We ran PBEsol on the (110) surface of Pd2InGa in P4/mmm (8.7 Å film) and found that its electron work function is 4.60 eV.
When a neutral Al-on-Zr antisite defect (AlZr) in AlGaZr in Pnma, No. 62 (calculated in a cell of 24 atoms) is calculated with PBEsol, the DOS near E_F (about ±0.4 eV) is 0.382 states/eV per atom.
When a neutral C vacancy defect (VC) in Ti2CGe in R-3m, No. 166 (supercell size: 28 atoms, reference: pure elements) is calculated with HSE06 (remark: doubtful: it includes the strain energy of another functional's geometry), the formation energy E_f is 3.13 eV.
When ordered Ga0.8Al0.2Sb(100) in I-4m2, No. 119 (8.7 Å thick film) is calculated with HSE06, the electron affinity is 3.85 eV.
When Ba2AuN in R3m is calculated with PBEsol (remark: without LO-TO splitting), the highest phonon wavenumber at q = 0 (without LO–TO splitting) is 337 1/cm.
When In5AlAs3PSb2 in Pm is calculated with r2SCAN, the mass per unit volume is 5.208 g/cm^3, the average nearest-neighbor distance ⟨d_NN⟩ is 2.594 Å, the cell length a is 7.550 Å, the lattice constant b is 4.356 Å, the lattice constant c is 10.67 Å and the β (conventional cell) is 90.02 °.
When BeCN2(100) in I-4m2, No. 119 (5.9 Å thick film) is calculated with MGGAC, the electron affinity is 1.36 eV.
We ran r²SCAN+rVV10 on PdMgSrGe2(100) in I-4m2, No. 119 (6.4 Å thick film) (remark: doubtful) and found that its DOS near E_F (about ±0.2 eV) is 0.481 states/eV per atom.
We ran HSEsol on ordered Cd0.2Zn0.8Se0.2Te0.8(100) in Imm2, No. 44 (6.4 Å thick film) and found that its valence band maximum below the vacuum level is 5.89 eV.
When a Pd atom occupying a Mo lattice site (PdMo) in tetragonal barium molybdate (1 out of 4) is calculated with DSH, the calculated largest gap near E_F is 4.633 eV and the calculated HOMO-LUMO gap is 4.633 eV. When undoped BaMoO4 (scheelite, I41/a) is measured, the optical gap is 4.5 eV (powder, ball-milled 5 h at 500 rpm, crystallite size 24 nm, UV-Vis absorption).
When the (11-20) surface of Ta3MoGa2C2 in P3m1 (7.7 Å film) is calculated with HISS+SOC, the electron work function is 3.98 eV.
We ran EAM (force field) on Cu7Ag2(110) in Immm, No. 71 (4.2 Å thick film) and found that its specific surface energy is 1.14 J/m2.
When In2Ge in Fm-3m, No. 225 is calculated with WC (remark: doubtful: it includes the strain energy of another functional's geometry), the heat of formation is 0.10 eV atom⁻¹.
We ran r²SCAN+rVV10 on a Sn atom occupying a Pb lattice site (SnPb) (next to 5 S and 1 Se) in ordered PbS0.75Se0.25 in Cmmm, No. 65 (1 out of 16) and found that its ΔE_sub is 0.54 eV.
When an Ag atom occupying a Fe lattice site (AgFe) in L12 GaFe3 (1 out of 24) is calculated with HSE06 (remark: doubtful: the cells may differ in a second way, such as a distortion that only some of them made, so their differences needn't come from the stated change), the ΔE_sub is 0.31 eV.
When a (100)-oriented slab of GaZn2AgS4 (~11 Å thick ({110} of the parent tetragonal lattice), outermost S replaced by Te) is calculated with SOGGA, the electron affinity is 4.24 eV.
We ran r2SCAN on neutral N at an interstitial site (N_i) in Ag4Pt3 in R3, No. 146 (calculated in a cell of 28 atoms) and found that its largest atomic shift in the host crystal is 0.163 Å.
When Ga substituting for As in ScPd5As in P4/mmm (1 in 4) is calculated with r2SCAN, the cell length a is 3.994 Å, the lattice constant c is 7.008 Å, the average distance from the dopant site to its 8 nearest neighbors is 2.517 Å and the lattice volume change on a per-atom basis is -0.297 %.
We ran HSE12s+SOC on W2TaTi(110) in F-43m, No. 216 (6.7 Å thick film) and found that its calculated VBM–CBM gap is 0.00 eV.
We ran AM05 on LiNbO3-type ReLiO3(11-20) (5.1 Å thick film) and found that its DOS near E_F (about ±0.2 eV) is 0.376 states/eV per atom.
We ran HSE06 on MnSr3N3(0001) in P63/m, No. 176 (7.8 Å thick film) (remark: doubtful: it includes the strain energy of another functional's geometry) and found that its specific surface energy is 0.63 J/m2.
When Ni3SrSi2 in P63/mmc, No. 194 is calculated with r2SCAN, the cell length a is 3.929 Å and the lattice constant c is 14.15 Å.
When a neutral In vacancy defect (VIn) (site 1 of 7) in In7P2As4Sb in R3m, No. 160 (calculated in a cell of 42 atoms) is calculated with r²SCAN+D4 (remark: doubtful: the moment doesn't fit the electron count, so bands are partly filled on this k-mesh), the calculated HOMO-LUMO gap is 0.000 eV.
When Co2VMg(110) in P4/mmm, No. 123 (4.0 Å thick film) is calculated with PBEsol, the magnetic moment is 0.00 μB/atom.